First-principles data

* Sr4Cu4SOSe2F4 (I4mm, no. 107): SevenNet-l3i5 (machine-learned potential) highest zone-centre vibration of the computed cell 357.1 cm⁻¹